Task: estimate the r2SCAN+rVV10 result for the band of the torsion of CH3 bonded to N (mixed with the skeletal bend at Hf bonded to three N and two O; skeletal bend at N bonded to two C and Hf; one mode per cell) at the reacting site after the step O-H* + HfCp(NMe2)3 → O-Hf(NMe2)3* + CpH on α-cristobalite SiO2(101) with 4.9 single silanols per nm² (1.6 nm² cell) (remark: such values missed their lab check in r2SCAN+rVV10; the product may have lower forms; less sure, as it couples to atoms that were held).
Answer: harmonic frequency 301 cm^-1 and harmonic freq. (deuterated, H → D) 254 cm^-1